{"compound": "scandium gallium oxide ScGaO3", "space_group": "R32", "system": "in the unit cell of InGaO3", "method": "GGA-PBE", "calculated E_g^dir [eV]": 3.136}
{"compound": "β-Si3N4", "system": "biaxial ε_∥ = -1.5%, (0001) plane", "method": "GFN1-xTB (tight binding)", "calculated E_g^dir [eV]": 5.593, "experimental value": "unstrained Si3N4 (c (cubic), Fd-3m): band gap 4.8 eV"}
{"compound": "aluminum gallium arsenide Al2GaAs3", "space_group": "I-4m2", "system": "biaxial ε_∥ = +2%, (110) plane", "method": "HSE06@PBE", "calculated E_g^dir [eV]": 1.948}
{"compound": "C", "space_group": "Fd-3m", "method": "RPBE", "calculated E_g^dir [eV]": 5.629, "experimental value": "smallest direct gap 7.4 eV (diamond, single crystal, 300 K, type IIa, optical)"}